Computed values

(101)-oriented alpha-cristobalite SiO2 with 4.9 Q3 Si-OH surface sites per nm², band of the torsion of CH3 bonded to N (mixed with the skeletal bend at Hf bonded to three N and two O; skeletal bend at N bonded to two C and Hf; one mode per cell) at the reacting site after the step O-H* + HfCp(NMe2)3 → O-Hf(NMe2)3* + CpH, in-plane cell area of 1.6 nm²
functional: r2SCAN+rVV10
remark: such values missed their lab check in r2SCAN+rVV10; the product may have lower forms; less sure, as it couples to atoms that were held
harmonic wavenumber: 301 cm^-1
harmonic freq. (deuterated, H → D): 254 cm^-1